Calculated properties

Calculations on ScSbFe2O6 (space group R3, No. 146) (keeping the ScSbNi2O6 lattice) with r²SCAN yield a lowest zone-center optical phonon frequency (negative if imaginary) of -876.3 cm-1.